* TiNbCo<sub>4</sub> [No. 216]: vdW-DF2 volume 13 Å³ per atom
* Pt<sub>7</sub>Pd [No. 225], pressurized to 6 GPa: GGA-PBEsol volume 15 Å³ per atom